First-principles data

orthorhombic CdS (space group Cmc2_1) by PET-OMAD-S (machine-learned potential) => G_H 16.59 GPa, VRH-averaged elastic modulus E 45.59 GPa, VRH Poisson's ratio 0.374, v_L (polycrystal) 4.120 km/s, S-wave velocity of the polycrystalline material 1.851 km/s, Debye temperature derived from elastic moduli 213.2 K [expt.: CdS (P63mc): Young's modulus 41 GPa (polycrystal, 298 K); CdS (hexagonal, P63mc): shear modulus 15 GPa (293 K, polycrystal average from single-crystal data), Poisson's ratio 0.38 (293 K, polycrystal average from single-crystal data), Debye temperature 215 K; CdS (hexagonal, class 6mm, P63mc): transverse speed of sound 1800 m/s, or 1.8 km/s (piezoelectrically stiffened shear mode v4D); CdS (hexagonal, point group 6mm, P63mc): longitudinal speed of sound 4500 m/s (single crystal, extensional mode)]